the aqueous cleavage of the Si-C bond of Si(OH)3-CH2Cl (a cluster model of a low-k film, as made or after a plasma) by OH⁻, 3 further explicit waters, etchant at 1 mol/L, associative path; DLPNO-CCSD(T)/CBS//B3LYP-D4 plus ωB97M-V/SMD solvation (remark: this method missed its lab check; the change with temperature is unreliable); per-bond log10 TST rate (rate in s⁻¹) for 1 M etchant at T = 80 °C -1.1
the aqueous cleavage of the Si-N bond of Si(NH2)(OH)2-N(SiH3)2 (a cluster model of silicon nitride) by acid hydrolysis with H3O⁺, 3 further explicit waters, etchant at 1 mol/L, associative path; PBE0-D3(BJ)/SMD//B3LYP-D4 (remark: this method missed its lab check; the change with temperature is unreliable; ωB97M-V's Si-N barriers are far below those from measured etch rates); per-bond log10 TST rate (rate in s⁻¹) for 1 M etchant at T = 80 °C 7.1; per-bond log10 TST rate (rate in s⁻¹) for 1 M etchant at T = 160 °C 6.1
the aqueous cleavage of the Ge-N bond of Ge(OH)3-NH2 (a cluster model of the oxidised surface of a nitride of Ge) by OH⁻, 3 further explicit waters, etchant at 1 mol/L, associative path; LC-ωPBE-D3(BJ)/SMD//B3LYP-D4 (remark: this method missed its lab check; the change with temperature is unreliable); per-bond log10 TST rate (rate in s⁻¹) for 1 M etchant at T = 80 °C 6.1
Si–Sn bond cleavage in SiH2(OH)-SnH3 (a cluster model of SiGeSn) by OH⁻ in aqueous solution, extra explicit waters: 3, etchant: 1 M, mechanism: associative; LC-ωPBE-D3(BJ)/SMD//B3LYP-D4 (remark: this method missed its lab check; the change with temperature is unreliable); per-bond log10 TST rate (rate in s⁻¹) for 1 M etchant at T = 80 °C 4.4
the aqueous cleavage of the Sc-O bond of Sc(OH)F(H2O)-OSc(OH)2(H2O) (a cluster model of Sc2O3) by HF with H3O⁺, 3 further explicit waters, etchant at 1 mol/L, its parts already together, a path on which the metal first binds the new group; LC-ωPBE-D3(BJ)/SMD//B3LYP-D4 (remark: this method missed its lab check; the change with temperature is unreliable; the metal has fewer neighbors than in many solids, so may react far more easily than its film; the metal may hold too few waters; ωB97M-V's barriers on metals are below measured ones; forms with a further bridge, which can be much lower, were left out); per-bond log10 TST rate (rate in s⁻¹) for 1 M preassociated etchant at T = 80 °C 5.8
OH⁻-induced Si–O scission of Si(NHSiH3)(OSiH3)(OH)-OSiH3 (SiON cluster model) in water, extra explicit waters: 3, etchant: 1 M, mechanism: associative; r2SCAN-D4/SMD//B3LYP-D4 (remark: this method missed its lab check; the change with temperature is unreliable); per-bond log10 TST rate (rate in s⁻¹) for 1 M etchant at T = 80 °C 5.8
aqueous cleavage of the Si-N bond of SiF3-N(SiH3)2 (a cluster model of silicon nitride) by NH2OH (by its O), extra explicit waters: 3, etchant: 1 M, mechanism: associative; PBE0-D3(BJ)/SMD//B3LYP-D4 (remark: this method missed its lab check; the change with temperature is unreliable; ωB97M-V's Si-N barriers are far below those from measured etch rates); per-bond log10 TST rate (rate in s⁻¹) for 1 M etchant at T = 80 °C 3.6
aqueous Si–O bond cleavage by H2O, assisted by H3PO4, in the low-k organosilicate model cluster Si(OSiH3)2(CH3)-OSiH3, extra explicit waters: 3, etchant: 1 M, mechanism: associative; LC-ωPBE-D3(BJ)/SMD//B3LYP-D4 (remark: this method missed its lab check; the change with temperature is unreliable); per-bond log10 TST rate (rate in s⁻¹) for 1 M etchant at T = 80 °C -3.9; per-bond log10 TST rate (rate in s⁻¹) for 1 M etchant at T = 160 °C -2.8